Simulation summary

| Crystal | Space group | Case | Theory | Formation energy [eV/atom] |
|---|---|---|---|---|
| Cr3GaC | Pm-3m | spin polarization neglected | r²SCAN | 0.20 |
| DyPt2B | P6222 | - | PBE | -1.01 |
| Li4SnS4 | I222 | - | r²SCAN | -1.21 |
| Hf2Ti3Ni2Os3 | P4mm | - | r²SCAN | -0.62 |
| Hf2Zr2In | P21/m | - | r²SCAN | -0.16 |
| SrCdSe2 | R3m | - | r²SCAN+rVV10 | -1.29 |
| Hf4Ta3N8 | R-3m | - | r²SCAN | -1.54 |
| Ba3Al2Si3 | P-62m | - | r²SCAN | -0.40 |